Computed values

When the reaction Ru(tmm)(CO)3 → C7H5O3Ru* + H* (by C-H scission; Ru(tmm)(CO)3 = tricarbonyl(trimethylenemethane)ruthenium) at a full inhibitor layer of 1,3-dimethylimidazol-2-ylidene (bound by IMe → C5H7N2* + ½ H2; 3.8 per nm²), less one molecule per cell, on bare (0001) face of ruthenium (supercell area of 1.57 nm²) is calculated with rev-vdW-DF2//r²SCAN+rVV10 (remark: not checked against measurements; the top may be a constrained point on the way into the layer), the apparent activation energy relative to the separated reactants is 0.31 eV and the increase in TS energy caused by the inhibitor, relative to the uninhibited surface, each at its best site is 3.35 eV.
When the reaction Si-O + HF → Si-F + H-O of one molecule with one Si-O bond in a-SiO2 (arithmetic mean across 3 typical bonds) is calculated with PBE0-D3(BJ) on r²SCAN+rVV10 geometries (remark: barely checked against measurements; a learned potential made the glass; probably about 0.2 eV too low, to judge by coupled cluster on molecules), the transition state energy ETS (referenced to the free gas and pristine glass) is 1.05 eV and the barrier height from the molecule's lowest-energy configuration adjacent to the bond is 1.36 eV.
When the reaction [C4H10O3P]* + HfCl4 → Cl* + [C4H10O3P]HfCl3* at a full inhibitor layer of butylphosphonic acid (bound by BuPO3H2 → PC4H10O3* + ½ H2; 5.4 per nm²) on bare (111) face of copper (supercell area of 1.48 nm²) is calculated with optB88-vdW//r²SCAN+rVV10 (remark: not checked against measurements; a higher saddle may lie on the way; an inhibitor lifts off the surface, over an unknown barrier; includes a rearrangement of the surface; the top may be a constrained point on the way into the layer), the apparent activation energy relative to the separated reactants is 0.66 eV.
When the reaction MoOF4 → MoF4* + O* at a full inhibitor layer of acetylacetone (enol) (bound by Hacac → C5H7O2* + ½ H2; 3.3 per nm²) on bare Mo(110) (1.54 nm² cell) is calculated with r²SCAN+rVV10 (remark: not checked against measurements; from a constrained structure, not a true saddle), the apparent activation energy relative to the separated reactants is -0.30 eV and the increase in TS energy caused by the inhibitor, relative to the uninhibited surface, each at its best site is 3.79 eV.
We ran optB88-vdW//r²SCAN+rVV10 on the reaction [C4H9O3P]H* + MoF6 → [C4H9O3P]MoF5* + HF at a full inhibitor layer of butylphosphonic acid (bound by BuPO3H2 → PC4H10O3* + ½ H2; 5.6 per nm²) on clean TiN(100) (supercell area of 1.78 nm²) (remark: not checked against measurements; from a constrained structure, not a true saddle; its electronic state is in doubt) and found that its apparent activation energy relative to the separated reactants is 3.28 eV.
We ran ωB97M-V//r²SCAN+rVV10 on the reaction Si(nPr)Cl3 → Si(nPr)Cl2* + Cl* (Si(nPr)Cl3 = trichloro(propyl)silane) on a-Al2O3 with an OH site density of 7.2 sites/nm² (supercell area of 1.11 nm²) (remark: r2SCAN+rVV10 missed its lab check on barriers; one patch of a glass that a learned potential made; the slab has a lower form) and found that its apparent activation energy relative to the separated reactants is -0.05 eV.
When the reaction [C4H7O2]* + MoCl5 → Cl* + [C4H7O2]MoCl4 at a full inhibitor layer of butanoic acid (bound by nPrCOOH + NH2* → C4H7O2* + NH3; 4.3 per nm²), less one molecule per cell, on a-Si3N4 with 4.3 NH2/nm² and 4.3 NH/nm² (supercell area of 1.16 nm²) is calculated with r²SCAN+rVV10 (remark: not checked against measurements; an unconfirmed saddle; its edge-sharing tetrahedra may be unusually reactive; one patch of a glass that a learned potential made; the slab has a lower form), the apparent activation energy relative to the separated reactants is 1.14 eV and the activation barrier from the adsorbed state is 2.15 eV.
We ran r²SCAN+rVV10 on the reaction Mo(C6H6)2 → C12H11Mo* + H* (by C-H scission) on model native oxide of Cu: Cu2O(100), bridging OH coverage 5.6 per nm² (supercell area of 1.43 nm²) (remark: this method missed its lab check on barriers; a lower path may exist; a structure isn't fully relaxed) and found that its apparent activation energy relative to the separated reactants is 0.67 eV.
We ran PBE0-D3(BJ) on r²SCAN+rVV10 geometries on the reaction Si-F + HCl → Si-Cl + HF of one molecule with one Si-F bond in FSG dielectric (SiOF) with [F] = 7 at.% (Si36F8O68) (cleavage of one 1.58 Å bond chosen for a low-lying product, between an attacked Si bonded to 1 F and 3 O and a leaving F bonded to 1 Si) (remark: barely checked against measurements; the glass is a bond-switching model; probably about 0.2 eV too low, to judge by coupled cluster on molecules) and found that its transition state energy ETS (referenced to the free gas and pristine glass) is 1.58 eV and its barrier height from the molecule's lowest-energy configuration adjacent to the bond is 1.98 eV.
We ran rev-vdW-DF2 on r²SCAN+rVV10 geometries on the reaction Si-O + HF → Si-F + H-O of one molecule with one Si-O bond in amorphous Si4O5N2 (at one 1.65 Å bond picked for a low product, with the attacked Si bonded to 2 O and 2 N, and the leaving O to 2 Si at an angle of 91° to the bond) (remark: barely checked against measurements; a learned potential made the glass; probably about 0.2 eV too low, to judge by coupled cluster on molecules; the attacked bond doesn't fully break) and found that its transition state energy ETS (referenced to the free gas and pristine glass) is 0.49 eV and its barrier height from the molecule's lowest-energy configuration adjacent to the bond is 0.50 eV.
When the reaction C2H5O* + H2O → EtOH + OH* at a full inhibitor layer of ethanol (bound by EtOH → C2H5O* + ½ H2; 6.7 per nm²) on bare (110) face of tungsten (supercell area of 1.48 nm²) is calculated with r²SCAN+rVV10 (remark: this method missed its lab check on layers' densities and losses), the apparent activation energy relative to the separated reactants is -0.53 eV and the reaction energy between isolated reactants and isolated products is -0.55 eV.
We ran r²SCAN+rVV10 on the reaction [C4H7O2]* + HfCp(NMe2)3 → NMe2* + [C4H7O2]Hf(C5H5)(NMe2)2* (HfCp(NMe2)3 = (cyclopentadienyl)tris(dimethylamido)hafnium) at a full inhibitor layer of butanoic acid (bound by nPrCOOH + OH* → C4H7O2* + H2O; 5.0 per nm²), less one molecule per cell, on a-HfO2 with an OH site density of 6.7 sites/nm² (supercell area of 1.19 nm²) (remark: not checked against measurements; from a constrained structure, not a true saddle; one patch of a glass that a learned potential made) and found that its apparent activation energy relative to the separated reactants is 3.10 eV and its activation barrier from the adsorbed state is 4.08 eV.
We ran rev-vdW-DF2//r²SCAN+rVV10 on the reaction O-H* + TiCl4 → O-TiCl3* + HCl at a full inhibitor layer of bis(dimethylamino)dimethylsilane (bound by SiMe2(NMe2)2 + H* → SiC4H12N* + C2H7N; 2.0 per nm²) on a-TiO2 with an OH site density of 4.1 sites/nm² (supercell area of 1.46 nm²) (remark: not checked against measurements; from a constrained structure, not a true saddle; one patch of a glass that a learned potential made; the products lie above the transition state) and found that its apparent activation energy relative to the separated reactants is -0.15 eV and its increase in TS energy caused by the inhibitor, relative to the uninhibited surface, each at its best site is 0.66 eV.
When the reaction La-O + H2O → La-OH + H-O of one molecule with one La-O bond in a-LaAlO3 (one La–O bond (2.5 Å, chosen for a low saddle-point energy), La under attack 6-fold coordinated by O, leaving O shared by 1 Al and 3 La at 91°, 111° and 141° to the bond) is calculated with r²SCAN on r²SCAN+rVV10 geometries (remark: barely checked against measurements; a learned potential made the glass; other bonds change too; probably about 0.2 eV too low, to judge by coupled cluster on molecules; the search is unsure in glasses with a metal; the attacked bond doesn't fully break), the transition state energy ETS (referenced to the free gas and pristine glass) is -0.64 eV.
We ran rev-vdW-DF2//r²SCAN+rVV10 on the reaction O-H* + Ru(EtCp)2 → O-Ru(EtCp)* + EtCpH (Ru(EtCp)2 = bis(ethylcyclopentadienyl)ruthenium) at a full inhibitor layer of (dimethylamino)trimethylsilane (bound by SiMe3(NMe2) + H* → SiC3H9* + C2H7N; 3.9 per nm²) on amorphous Ta2O5 with 4.7 OH per nm² (1.27 nm² cell) (remark: not checked against measurements; from a constrained structure, not a true saddle; one patch of a glass that a learned potential made; the slab has a lower form) and found that its apparent activation energy relative to the separated reactants is 6.13 eV and its increase in TS energy caused by the inhibitor, relative to the uninhibited surface, each at its best site is 5.85 eV.